Calculated properties

With LAK on r2SCAN geometries, we obtain for an In atom (neighbours O at 2.10, 2.11, 2.13 and 2.33 Å; H at 1.81 Å; nearest metal Ga at 2.91 Å; 1.81 Å from the defect) at interstitial H (charge -1; as H on metal; nearest metals In at 1.8 Å, In at 2.0 Å, Ga at 3.0 Å, Ga at 3.0 Å and In at 3.1 Å) in amorphous InGaZnO4 (remark: such values missed their lab check, which had only other elements; a learned potential made the glass; usually not the lowest form at this charge; includes a lasting rearrangement of the glass) a ¹¹⁵In C_Q of -168 MHz and a quadrupolar asymmetry parameter η_Q of 0.52.